Calculated properties

When [NiCl2(H2O)4](aq) (spin-1 octahedral complex) is calculated with B3LYP-D4/C-PCM with 12 explicit outer waters, the average bond distance r(Ni–Cl) is 2.462 Å, the ⟨r(Ni–OH2)⟩ is 2.122 Å, the count of donated hydrogen bonds to outer-sphere water is 8 and the H-bond count with outer waters (solute as acceptor) is 8.